Simulation summary

According to perturbation theory (r2SCAN), zinc-blende InP (F-43m) (temperature: 300, bands: hse06, carriers: electrons, doping: 19) has a high-frequency dielectric constant ε∞ used in the AMSET calculation of 9.7.